{"compound": "bixbyite Sc₂O₃", "system": "nearest-neighbor v_Sc–N_O pair, charge +2, C1 symmetry, local vibrational mode: the highest of 3", "method": "DFT (r2SCAN)", "remark": "its lab check passed, but had no case like this", "ν_harm [cm⁻¹]": 1331, "harmonic vibrational frequency with the defect's ¹⁴N replaced by ¹⁵N [cm⁻¹]": 1308, "harmonic frequency ω with an O atom 1.26 Å away from the defect's N labeled as ¹⁸O instead of ¹⁶O [cm⁻¹]": 1307}
{"compound": "Si(110) slab with H atoms on the remaining surface sites", "system": "band of the Si-P stretch of PH2 bonded to Si (mixed with the motion of the slab's own bonds; one mode per cell) at the reacting site after the step PH3(g) → PH2* + H* (at two bonded surface atoms (bare Si and bare Si)), 1.3 nm² surface cell", "method": "r2SCAN+rVV10", "remark": "the product may have lower forms", "ν̃_harm [cm⁻¹]": 455}
{"compound": "monoclinic HfO₂", "space_group": "P2₁/c", "system": "nearest-neighbor Hᵢ–v_Hf pair, charge -1, at a 3-fold site of O, C1 symmetry, local vibrational mode: the highest of 3, mainly a stretch of O-H", "method": "HSE06 at r2SCAN's lattice", "remark": "the structure may be metastable in r2SCAN; the structure changed as it relaxed", "ν_harm [cm⁻¹]": 3702}
{"compound": "amorphous SiO₂ with 4.1 OH/nm²", "system": "band of the symmetric Si-C stretch of CH3 bonded to Si (mixed with the motion of the slab's own bonds; one mode per cell) at the reacting site after the step O-H* + SiMe3(OEt) → O-SiMe3* + EtOH, 1.5 nm² surface cell", "method": "DFT-PBEsol", "remark": "such values missed their lab check in r2SCAN+rVV10; one small patch, and a learned potential made the glass; the product may have lower forms; less sure, as it couples to atoms that were held", "ν̃_harm [cm⁻¹]": 585}
{"compound": "AlN(101̄0) fully covered with Al–NH₂ and N–H groups (one adsorbate per top-layer Al or N)", "system": "band of the antisymmetric deformation of CH3 bonded to N (mixed with the antisymmetric deformation of CH3 bonded to C; scissor of CH2 bonded to C and N; 7 modes per cell) at the reacting site after the step N-H* + Hf(NEtMe)4 → N-Hf(NEtMe)3* + HNEtMe, 0.9 nm² surface cell", "method": "rev-vdW-DF2", "remark": "the product may have lower forms", "intensity-weighted mean harmonic frequency [cm⁻¹]": 1438}
{"compound": "Ge(100)-(2×1) with coadsorbed OH and H (one pair per dimer, all OH along one edge of the dimer row)", "system": "band of the bend of GeH bonded to three Ge (6 modes per cell) at the reacting site before the step O-H* + HfCl4 → O-HfCl3* + HCl, 1.3 nm² surface cell", "method": "rev-vdW-DF2", "intensity-weighted mean harmonic frequency [cm⁻¹]": 509}
{"compound": "Si2N2O", "space_group": "Cmc21", "system": "O on N's site next to a vacancy of Si, charge -3, C1 symmetry, further mode above the host's phonon bands: the 2nd highest of 2, largest on an N with 2 Si as neighbours", "method": "DFT (r2SCAN)", "ν_harm [cm⁻¹]": 1239}
{"compound": "GaN", "system": "nearest-neighbor Hᵢ–v_N pair, charge +2, C3v symmetry, local vibrational mode: the highest of 2, 2-fold degenerate", "method": "HSE06 at r2SCAN's lattice", "remark": "the H fills the vacancy; may lie within the host's longitudinal optical band", "harmonic frequency calculated in the 72-atom host supercell with one k-point [cm⁻¹]": 794}
{"compound": "Cu(111) with no preadsorbed species", "system": "band of the in-plane vibration of H bonded to three Cu (2 modes per cell) at the reacting site after the step EtSH → SEt* + H* (EtSH dissociates at a bond to H), 0.9 nm² surface cell", "method": "DFT-PBEsol", "remark": "such values missed their lab check in r2SCAN+rVV10; the product may have lower forms", "intensity-weighted mean harmonic frequency [cm⁻¹]": 844}
{"compound": "Ru(0001) with no preadsorbed species", "system": "band of the torsion of CH3 bonded to N (mixed with the skeletal bend at N bonded to two C, Hf and Ru; rock of CH3 bonded to N; the higher in wavenumber of 2 such; one mode per cell) at the reacting site after the step Hf(NMe2)4 → Hf(NMe2)3* + NMe2*, 1.0 nm² surface cell", "method": "DFT-PBEsol", "remark": "such values missed their lab check in r2SCAN+rVV10; the product may have lower forms", "ν̃_harm [cm⁻¹]": 435}
{"compound": "β-Si₃N₄(0001) surface terminated with 6.0 NH₂ and 6.0 NH per nm²", "system": "band of the scissor of NH2 bonded to Si (3 modes per cell) at the reacting site before the step N-H* + HfCp(NMe2)3 → N-Hf(C5H5)(NMe2)2* + HNMe2, 1.5 nm² surface cell", "method": "DFT-PBEsol", "remark": "such values missed their lab check in r2SCAN+rVV10", "intensity-weighted mean harmonic frequency [cm⁻¹]": 1442}
{"compound": "gaseous SiHFCl", "system": "name: chlorofluorosilyl radical", "method": "ωB97X-D3(BJ)", "harmonic frequency ω_1 (of 6 modes, lowest first) [cm⁻¹]": 240, "harmonic frequency ω_2 (of 6 modes, lowest first) [cm⁻¹]": 562, "harmonic frequency ω_3 (of 6 modes, lowest first) [cm⁻¹]": 709, "harmonic frequency ω_4 (of 6 modes, lowest first) [cm⁻¹]": 769, "harmonic frequency ω_5 (of 6 modes, lowest first) [cm⁻¹]": 893, "harmonic frequency ω_6 (of 6 modes, lowest first) [cm⁻¹]": 2196}
{"compound": "4H-SiC", "system": "nearest-neighbor v_Si–C_Si pair, 4H polytype, charge -1, Cs symmetry, local vibrational mode: the 3rd highest of 3, mostly of atoms other than the defect's C, in a phonon gap", "method": "HSE06 at r2SCAN's lattice", "remark": "its lab check passed, but had no case like this; the ground state's spin is unsure", "ν_harm [cm⁻¹]": 686}
{"compound": "bixbyite In₂O₃", "space_group": "Ia3̄", "system": "P_In center, charge +2, C2 symmetry, local vibrational mode: the highest of 4", "method": "HSE06 at r2SCAN's lattice", "remark": "its lab check passed, but had no case like this", "ν_harm [cm⁻¹]": 994}
{"compound": "adsorbate-free α-Al₂O₃(0001)", "system": "band of the C-H stretch of CH3 bonded to N (the 3rd highest in wavenumber of 3 such; 2 modes per cell) at the reacting site after the step SiMe3(NMe2) → SiMe3* + NMe2*, 1.4 nm² surface cell", "method": "r2SCAN+rVV10", "remark": "such values missed their lab check in r2SCAN+rVV10; the product may have lower forms", "intensity-weighted mean harmonic frequency [cm⁻¹]": 2861, "anharmonicity-corrected wavenumber (Morse model) [cm⁻¹]": 2731, "harmonic frequency with H replaced by D [cm⁻¹]": 2068}
{"compound": "gaseous In(OH2)⁻", "system": "triplet, in loosely held pieces, anion of: aquaindium", "method": "ωB97X-D3(BJ)", "harmonic frequency ω_1 (of 6 modes, lowest first) [cm⁻¹]": 87, "harmonic frequency ω_2 (of 6 modes, lowest first) [cm⁻¹]": 100, "harmonic frequency ω_3 (of 6 modes, lowest first) [cm⁻¹]": 294, "harmonic frequency ω_4 (of 6 modes, lowest first) [cm⁻¹]": 1638, "harmonic frequency ω_5 (of 6 modes, lowest first) [cm⁻¹]": 3734, "harmonic frequency ω_6 (of 6 modes, lowest first) [cm⁻¹]": 3774}